Task: estimate the LAK result for cubic B4AsP3 [P-43m, cubic].
Answer: calculated energy band gap 1.73 eV

Q: What does AM05 give for the (100) surface of CaPtAl [P4/nmm] (10.5 Å film)?
A: The calculated energy band gap is 0.00 eV.

Task: estimate the optB86b-vdW result for a (001)-oriented film of Pt3La3P2 (about 8 Å thick (on the ordered crystal's own axes), with Au for the outermost Pt).
Answer: calculated energy band gap 0.00 eV

Q: What does HSE06 give for the (11-20) surface of La2Pt3PdSn2 [P3m1] (6.9 Å film)?
A: The calculated energy band gap is 0.00 eV.

Task: estimate the PBEsol+DMFT result for monoclinic PtNi2F8(110) [C2/m, monoclinic] (10.8 Å film) (remark: not the ground state).
Answer: calculated energy band gap 2.77 eV

Task: estimate the TASK result for tetragonal Zr8La(001) [I4/mmm, tetragonal] (4.5 Å film).
Answer: calculated energy band gap 0.00 eV

As measured, CsH (Fm-3m) has a band gap of 4.4 eV (at zero pressure).
Task: estimate the LDA result for hexagonal CsH(10-10) [P6_3/mmc, hexagonal] (14.9 Å film).
Answer: calculated energy band gap 1.34 eV

Task: estimate the HSE06 result for rhombohedral ordered Mg0.5Cd0.5Te(11-20) [R3m, rhombohedral] (6.9 Å film).
Answer: calculated energy band gap 2.71 eV

Q: What does HSE06 give for Zn3Cd5S8 [Pm]?
A: The calculated energy band gap is 2.43 eV.

Q: What does LDA give for monoclinic Fe2NiSe4(001) [C2/m, monoclinic] (5.2 Å film)?
A: The calculated energy band gap is 0.00 eV.

Q: What does HSE06 give for the (11-20) surface of KGdTe2 [R-3m] (8.9 Å film)?
A: The calculated energy band gap is 2.09 eV.

Task: estimate the HISS result for orthorhombic AlAu2Ba6(100) [Fmmm, orthorhombic] (11.4 Å film).
Answer: calculated energy band gap 0.00 eV

Task: estimate the HSE06 result for cubic Rb2PoBr6 [Fm-3m, cubic].
Answer: calculated energy band gap 3.37 eV

Q: What does r2SCAN give for monoclinic LaCaBa2Te4 [P2/m, monoclinic]?
A: The calculated energy band gap is 0.00 eV.

Task: estimate the r2SCAN result for tetragonal Pt5Co(110) [P4/mmm, tetragonal] (7.7 Å film).
Answer: calculated energy band gap 0.00 eV

Task: estimate the PBEsol result for rhombohedral TlVF2(11-20) [R-3m, rhombohedral] (6.5 Å film).
Answer: calculated energy band gap 0.00 eV